Simulation summary

compound & case & functional & remark & bulk-referenced electron affinity (average of the two surfaces) [eV] \\
\hline
unsupported (100) nanosheet comprising 6 cationic layers of m-ZrO$_2$ (P21/c) & 1×2 cell, bare & one-shot HSE06 on r2SCAN+rVV10 orbitals and geometries & not checked against measurements; the k-mesh can miss a band edge & 3.20 \\
free-standing (100)-oriented anatase TiO$_2$ film (I41/amd, 9 cation layers thick) & bare & one-shot HSE06 on r2SCAN+rVV10 orbitals and geometries & not checked against measurements; one-shot gaps come out too wide in this compound; the k-mesh can miss a band edge & 4.08 \\
slab model of the orthorhombic Pbcn Hf$_{0.5}$Zr$_{0.5}$O$_2$ (100) surface (free-standing, 6 cation layers) & indexed on a 4.9 × 5.7 × 5.2 Å cell, Hf and Zr in alternate planes, at +1.5% biaxial strain, bare & r2SCAN+rVV10 & not checked against measurements; the k-mesh can miss a band edge & 3.03 \\
a free-standing (110) film of 2 cation layers cut from polar orthorhombic (Pmn21) HfO2 & indexed on a 3.4 × 5.1 × 3.8 Å cell, bare & one-shot HSE06 on r2SCAN+rVV10 orbitals and geometries & not checked against measurements; the k-mesh can miss a band edge & 2.46 \\